DFT results

When the aqueous cleavage of the Si-Ge bond of Si(OH)2-Ge on an edge of a ten-atom cage cut from silicon and capped with H, as on a (100) face, with Si elsewhere (a cluster model of SiGe) by HF2⁻ (3 added explicit waters, c(etchant) = 1 mol/L, along the associative path) is calculated with ωB97M-V/SMD//B3LYP-D4 (remark: this method missed its lab check), the G(reactant complex) − G(separated reactants) at 25 °C is 13.5 kJ mol⁻¹, the activation free energy from the separated reactants to the first transition state (Si–F bond formation) at 25 °C is 39.1 kJ mol⁻¹, the Gibbs free energy at 25 °C of adduct intermediate Int1 referenced to the infinitely separated reactants is 18.3 kJ mol⁻¹, the Gibbs free energy of TS2 (Si–Ge bond cleavage) relative to the separated reactants at 25 °C is 20.2 kJ mol⁻¹, the free energy of intermediate 2, with the bond cleaved and a new group on the centre, relative to the isolated reactants at 25 °C is 2.2 kJ mol⁻¹ and the G(TS3, H transfer) − G(isolated reactants) at 25 °C is 21.8 kJ mol⁻¹.

When the (Ta_Zr–La_Zr) defect complex in m-zirconia (charge +1, spin 1/2, about C1 symmetry, nucleus: Ta with 7 O at 1.90 to 2.33 Å, part of the defect, 2.12 Å from the atom with the most spin) is calculated with HSE06 (remark: transition-metal guests' couplings missed their lab check; a lower, rearranged state exists; the isotropic part lacks core polarization; in a test radical the isotropic part was over 25% off the all-electron value), the A_dip(¹⁸¹Ta) (A∥ = A_iso + 2A_dip) is 2.79 MHz.

When an O atom (bonded to 2 In, 1 Ga and 1 Zn; to 1 In, 1 Ga and 1 Zn without the defect; 3.36 Å from the defect) at an O vacancy (charge +2; the missing O was bonded to 2 Ga and 2 Zn; nearest metals Ga at 1.9 Å, Zn at 2.4 Å, Ga at 2.4 Å, Zn at 2.5 Å and Zn at 3.6 Å) in amorphous In-Ga-Zn oxide (In:Ga:Zn = 2:1:3) is calculated with r²SCAN (remark: not checked against measurements; a learned potential made the glass; includes a lasting rearrangement of the glass; without the cell's charged background, about 0.2 eV higher per unit of positive charge; with the core hole its sign may differ), the initial-state O 1s core-level shift (CLS) from the mean O binding energy in the defect-free film is 0.05 eV and the O 1s binding energy shift without final-state effects, relative to the same atom in the absence of the defect is -0.01 eV.

We ran RPBE ΔSCF on r²SCAN+rVV10 geometries on a Co atom (bonded to 4 C, and to 3 Cu of the surface; one of 2 alike) of intact adsorbed dicobalt hexacarbonyl tert-butylacetylene on adsorbate-free Cu (111) facet (adsorption density 0.67 nm⁻²) (remark: not checked against measurements; partly dissociated, with a bond stretched by over 18%; less sure for a transition metal in a compound) and found that its core-level Co 2p3/2 binding-energy shift (relative to Co bonded to 5 C and Co in gaseous CCTBA, after adding the adsorbate-free surface's work function) is -2.71 eV.